| formula | symmetry | theory | computed minimum direct energy gap [eV] | D_calc [g cm⁻³] | formation energy ΔE_cp relative to the most competing phases [meV/atom] | measured |
|---|---|---|---|---|---|---|
| monoclinic MgP₄ | P2₁/c | HSEsol | 1.20 | 2.56 | -106 | density 2.56 g/cm³ (CdP4 type, powder, directly measured density) |